a search for surface states (r2SCAN) run on Mg6CdO7 (space group No. 166), atoms: as cut finished: calculated part of the energy gap Eg taken up by surface states = 0.37 eV, calculated in-gap extent of occupied surface states above the bulk VBM = 0.00 eV, calculated band gap narrowing due to unoccupied surface states = 0.37 eV